DFT results

compound, symmetry, system, functional, remark, formation energy [eV]
orthorhombic ordered InP0.25Sb0.75, Pmm2, "neutral Sb vacancy (site 2 of 2), 32-atom cell, from the pure elements", r2SCAN, doubtful, 2.54
orthorhombic ordered Si0.5Ge0.5, Ama2, "neutral Si vacancy (next to 1 Ge and 3 Si), 32-atom cell, Ge-rich", PBEsol, doubtful: a label or description may not fit the structure that was computed, 2.24
Ba2CuO2Te, P4/mmm, "neutral Ba vacancy, 24-atom cell, from the pure elements", PBE+D3(BJ), doubtful: it includes the strain energy of another functional's geometry, 5.83
trigonal GeSi8C3, P3m1, "neutral C vacancy (site 2 of 3), 36-atom cell, from the pure elements", PBEsol, doubtful, -3.31